First-principles data

zirconium monotelluride (ZrTe) (P6_3mc) | DFT (r2SCAN) | energy difference ΔE with respect to the I41md phase: 566.6 meV/atom